First-principles data

Crystal & Symmetry & Case & Functional & Remark & Result \\
\hline
InGaZnO$_{4}$ (amorphous) & - & O atom (neighbours Ga at 1.89 Å (which has 4 O), Ga at 2.05 Å (5 O), In at 2.32 Å (5 O), In at 2.35 Å (5 O); 2.8 Å from the defect) at an O vacancy (charge 0; the missing O was bonded to 3 In and 1 Zn; nearest metals Zn at 1.6 Å, In at 1.6 Å, In at 2.3 Å, In at 2.5 Å and Ga at 3.6 Å) & HSE06 on r2SCAN geometries & such values missed their lab check; a learned potential made the glass & C_Q(¹⁷O) 2.59 MHz; electric-field-gradient (EFG) asymmetry η 0.70 \\
Al–Me-amd bond scission in Al(Me-amd)(CH$_{3}$)* to Al(CH$_{3}$)* + Me-amd* on the Al/Ir-terminated IrAl(110) slab & - & Me-amd: N,N'-dimethylacetamidinate & harmonic transition-state theory on rev-vdW-DF2 & this method missed its lab check on barriers; the saddle has no imaginary mode on a rigid slab & log10 of the forward rate constant in s⁻¹ at 200 °C 8.8; log10 of the forward rate constant in s⁻¹ at 300 °C 9.2; log10 of the forward rate constant in s⁻¹ at 400 °C 9.5; log10 of the backward rate constant in site⁻¹ s⁻¹ at 300 °C and unit coverages 9.2 \\
Mg-for-W substitution in a freestanding 2H-phase WSe$_{2}$ monolayer & - & - & DFT-HSE06 & such sites, shapes and spins missed their lab check & Bader net charge on magnesium in charge state -1 1.66 e; shortest Mg–Se bond length, charge state -2 2.60 angstrom; Bader net charge on magnesium in charge state -2 1.66 e \\
a-SiO$_{2}$ functionalized with OH at 4.1 groups/nm² & - & O atom (in a molecule with no bond to the surface; bonded to H and P; donating an H bond to O) of intact adsorbed BuPO3H2, coverage 0.69 per nm² & PBEsol ΔSCF on r2SCAN+rVV10 geometries & its lab check passed, but had no case like this; one small patch, and a learned potential made the glass; the surface is metastable, as it has a lower form & O 1s binding energy (referenced to the vacuum level of the adsorbate-free surface, calibrated to one measured line) 538.74 eV; XPS chemical shift of O 1s from the substrate component 0.58 eV \\
amorphous In-Ga-Zn oxide (In:Ga:Zn = 2:1:1) & - & O atom (bonded to 1 In and 2 Ga; 3.57 Å from the defect) at an O vacancy holding two H (charge 0; as two H on metals; the missing O was bonded to 1 In, 1 Ga and 2 Zn; nearest metals In at 1.9 Å, Ga at 2.0 Å, Zn at 2.1 Å, Zn at 2.2 Å and Zn at 3.6 Å) & LAK on r2SCAN geometries & such values missed their lab check; a learned potential made the glass; the sign means little, as η is near 1 & C_Q(¹⁷O) -4.17 MHz \\
antipolar ZrO$_{2}$ (orthorhombic, Pbca, No. 61) with site occupancies of 12.5% Ta (cation) and 6.25% N (anion) & - & stress-free, one quasi-random Zr28Ta4O60N4 cell & r2SCAN+rVV10 & not checked against measurements & shortest pseudocubic lattice parameter 5.011 angstrom; intermediate-length cell edge in the pseudocubic setting 5.074 angstrom; max(a$_{pc}$, b$_{pc}$, c$_{pc}$) 5.242 angstrom \\
gas-phase dissociation hmds → (CH3)3SiN + SiMe3 & - & parent molecule: bis(trimethylsilyl)aminyl radical & B2GP-PLYP-D3(BJ)//ωB97X-D3(BJ) & not checked against measurements & energy required to break the bond at T = 0 K 4.38 eV \\
amorphous In-Ga-Zn-O (In:Ga:Zn = 1:2:1) & - & Ga atom (neighbours O at 1.79, 1.85, 1.87 and 1.94 Å; nearest metal Zn at 3.06 Å), defect-free, quenched sample 4 & LAK ΔSCF on r2SCAN geometries & not checked against measurements; a learned potential made the glass & Ga 2p core-level binding energy shift relative to the Ga average in the defect-free film -0.03 eV \\
gaseous bis(cyclopentadienyl)dihydridotungsten (WCp2H2) & - & W atom (bonded to 2 H and 10 C), isolated molecule & r2SCAN+rVV10 & - & W–H bond length 1.69 angstrom; W-C bond length (min) 2.22 angstrom; maximum bond distance r$_{max}$(W–C) 2.34 angstrom \\
dissociative electron capture by CHF=CH in the gas phase to give CHFC⁻ and atomic hydrogen & - & parent molecule: 2-fluorovinyl radical & PBE0-D3(BJ)//ωB97X-D3(BJ) & not checked against measurements & thermochemical reaction threshold ΔE(0 K) 2.36 eV \\
GeO2 on Ge(110) & - & model's 70 O atoms bonded to two Ge in the amorphous GeO2 in a stack & PBEsol on HSE06 geometries & atoms' shifts narrowly missed their lab check; one small model of the interface & mean initial-state ΔBE(O 1s) relative to the a-GeO$_{2}$ interior average 0.01 eV; lowest initial-state O 1s BE shift with respect to the average line position inside the a-GeO$_{2}$ -0.24 eV; maximum initial-state O 1s XPS chemical shift, measured from the mean peak position inside the amorphous GeO$_{2}$ 0.33 eV \\
Hacac/Rh(211) & - & Hacac: acetylacetone (enol) & rev-vdW-DF2 & - & minimum bond length from adsorbed-species carbon to surface rhodium 2.15 angstrom; minimum bond length from adsorbed-species oxygen to surface rhodium 2.10 angstrom; longest C-C bond length in the adsorbate 1.50 angstrom; maximum C–O bond distance in the adsorbate 1.35 angstrom \\
hydroxylated monoclinic ZrO$_{2}$ (-111) surface with a bridging OH density of 4.5 nm⁻² & - & reaction O-H* + RuCp2 → O-Ru(C5H5)* + CpH (RuCp2 = bis(cyclopentadienyl)ruthenium), 1.33 nm² cell & HSE06-D3(BJ)//r2SCAN+rVV10 & not checked against measurements & E(adsorbed products) − E(separated reactants) 0.50 eV; reaction energy including product desorption, relative to the separated reactants 2.08 eV; reaction energy including product desorption, relative to the separated reactants, with the surface annealed 0.77 eV; desorption energy E$_{des}$ of the gas-phase product 1.58 eV \\
gaseous BeF2⁻ & - & doublet, anion of: beryllium difluoride & ωB97X-D3(BJ) & the ion is at best metastable & zero-point vibrational energy 0.136 eV \\
Al adatom on a free-standing 1T-ZrS$_{2}$ monolayer with a nearest-neighbour S divacancy across the layer, one vacancy in the top and one in the bottom face & - & where it lands, in a periodic sheet of 46 atoms & r2SCAN+rVV10 & the spin state depends on the k-mesh & top filled electronic level, measured from the vacuum level on the side where the atom sits -5.15 eV; lowest unoccupied molecular orbital (LUMO) energy with respect to the vacuum on the atom's side of the sheet -4.99 eV \\
gas-phase reaction MoOCl4 + H2O → MoOCl3(OH) + HCl & - & - & ωB97M-V//PBE0-D3(BJ) & not checked against measurements; the barrier from the reactants' complex may be much higher & enthalpy of activation at 298 K (one step, relative to separated reactants) 24.9 kJ mol⁻¹; Gibbs free energy of activation at 298 K and 1 bar (one step, relative to separated reactants) 68 kJ mol⁻¹; Gibbs free energy of activation at 500 K and 1 bar (one step, relative to separated reactants) 98 kJ mol⁻¹; Gibbs free energy of activation at 700 K and 1 bar (one step, relative to separated reactants) 127 kJ mol⁻¹ \\
orthorhombic lutetium germanide (Lu$_{3}$Ge$_{4}$) & #63 & r2SCAN structure, axes a < b < c & DFT-PBEsol & - & average carrier speed at the Fermi level 5.69 ×10⁵ m/s \\
H$_{3}$O⁺-assisted hydrolysis of Sc(OH)$_{2}$(H$_{2}$O)–OSc(OH)$_{2}$(H$_{2}$O) (a cluster mimicking Sc$_{2}$O$_{3}$) at the Sc–O bond in water & - & 3 further explicit waters, etchant at 1 mol/L, hydrolysis & B3LYP-D4/C-PCM & this method missed its lab check; the metal has fewer neighbors than in many solids, so may react far more easily than its film; the metal may hold too few waters; ωB97M-V's barriers on metals are below measured ones; forms with a further bridge, which can be much lower, were left out & rise in G at 25 °C evaluated between the same two points as the ωB97M-V barrier 56.4 kJ mol⁻¹ \\
SiO$_{2}$/4H-SiC structure (polar faces) after nitridation & - & model's 6 Si atoms bonded to three C and one O in the 4H-SiC in a stack & PBEsol on HSE06 geometries & atoms' shifts narrowly missed their lab check; one small model of the interface; the frozen core made Si's shifts 12% too large in test molecules & mean initial-state Si 2p binding-energy shift (relative to the mean line inside the 4H-SiC) 0.22 eV; lowest initial-state Si 2p binding-energy shift (relative to the mean line inside the 4H-SiC) 0.01 eV; highest initial-state Si 2p binding-energy shift (relative to the mean line inside the 4H-SiC) 0.46 eV \\
cubic copper (Cu) & #225 & unsupported (110) film with a thickness of 0.76 nm, made, 6 atomic layers, 300 K, current along [1-10] & RPBE on rescaled r2SCAN geometries & not checked against measurements & width-normalized ballistic conductance 12.5 G₀/nm; ballistic conductance per unit area 1.24 ×10¹⁵ S/m²; ratio of ballistic conductance per cross-sectional area to that of the bulk 1.11; bulk-normalized conductivity (CRTA, same τ as bulk) 1.05 \\
polar orthorhombic (Pca21) Hf0.5Zr0.5O2 with Ce on 6.25% of the cation sites & - & (001) film at -1% biaxial strain, one quasi-random Hf15Zr15Ce2O64 cell, lowest unconstrained path found for polarization reversal in 32 formula units & DFT-PBEsol & not checked against measurements & energy barrier to polarisation reversal, ΔE$_{b}$ 33.9 meV per formula unit \\
wurtzite AlN doped with 33.3% Sc on the cation sites & - & (0001) film at +1% biaxial strain, one quasi-random Al32Sc16N48 cell & DFT (LDA) & the same calculation in r2SCAN+rVV10 missed its lab check & ε∞ (E ⊥ c) 5.38; ε$_{∞}$,∥ 5.72 \\
amorphous Al$_{2}$O$_{3}$ with 7.2 OH per 100 Å² of surface & - & reaction HfI4 → HfI3* + I*, 1.11 nm² cell, gas at 10 Pa & transition-state theory on ωB97M-V//r2SCAN+rVV10 & r2SCAN+rVV10 missed its lab check on sticking probabilities; includes a surface proton's move; one patch of a glass that a learned potential made; other bonds change too; the product can fall back, so it assumes a further step that takes 1 s; the slab has a lower form & log10 of the net rate per site in s⁻¹ at 150 °C, for this reaction in the absence of competing ones -2.1; log10 of the net rate per site in s⁻¹ at 250 °C, for this reaction in the absence of competing ones -1.7; log10 of the net rate per site in s⁻¹ at 350 °C, for this reaction in the absence of competing ones -1.4; log10 of the net rate per site in s⁻¹ at 450 °C, for this reaction in the absence of competing ones -1.3 \\
bare Si(100), with buckled dimers (p(2×2)) versus amorphous Si3N4 with 4.3 NH2 and 4.3 NH per nm² & - & initial uptake of (tert-butyl)phosphine with no inhibitor, precursor at 10 Pa & transition-state theory on optB88-vdW//r2SCAN+rVV10 (no better than guessing on published processes) & r2SCAN+rVV10 missed its lab check on sticking probabilities; first steps on ideal surfaces, not a film's selectivity; one patch of a glass that a learned potential made; the limits are for a further step that takes 1 s or no time; the slab has a lower form; this approach missed its lab check on selectivity; uptake on bare Si may be too low & lower bound of the common logarithm of the bare Si to Si$_{3}$N$_{4}$ uptake-rate ratio at T = 400 °C 12.3; lower bound of the common logarithm of the bare Si to Si$_{3}$N$_{4}$ uptake-rate ratio at T = 500 °C 9.9; lower bound of the common logarithm of the bare Si to Si$_{3}$N$_{4}$ uptake-rate ratio at T = 600 °C 8.8; log₁₀ of the bare Si to Si$_{3}$N$_{4}$ uptake-rate ratio at 400 °C (upper limit) 17.5; log₁₀ of the bare Si to Si$_{3}$N$_{4}$ uptake-rate ratio at 500 °C (upper limit) 15.9; log₁₀ of the bare Si to Si$_{3}$N$_{4}$ uptake-rate ratio at 600 °C (upper limit) 14.7 \\